DFT results

crystal  symmetry  case  functional  result
NiIrW2  Pmm2, #25  -  DFT-PBE  wavenumber of the lowest-lying optical phonon at the Brillouin zone centre (negative if imaginary) 89.15 1/cm
ZrGeSiO6  P2  -  DFT-r2SCAN  electron effective mass 0.69 mₑ
SbGaSe2Te  Cm, #8  -1% equibiaxial strain in (100)  vdW-DF-cx  density of states N(E) averaged over approximately EF ± 0.2 eV 0.322 states/eV per atom
AlYInN3  P21, #4  -  DFT-PBEsol  calculated lowest direct bandgap 2.185 eV